Within DFT-r2SCAN, C diffusion in bulk bcc W (remark: this method missed its lab check) is found to have a migration barrier of the interstitial C of 1.61 eV.

interfacial diffusion of C along the Ti-terminated Rh(111)–TiN(111) coincidence boundary (near-coincidence 16:13 cell, rotated through 13.9°, TiN layer under -0.4% and -0.4% in-plane strain) was studied in DFT-r2SCAN (remark: this method missed its lab check; an idealized interface), where its diffusion barrier of interstitial C along [-101] equals 2.15 eV and its diffusion barrier of interstitial C along [1-21] equals 2.15 eV.